Crystal  Space group  System  Theory  Remark  Onset temperature of the fully disordered phase (ML-potential cluster expansion) [K]
BaAg3Al2  Cmcm  pair: Ag Al  PET-MAD, in a cluster expansion on structures that the potential relaxed and DFT didn't  or higher  4000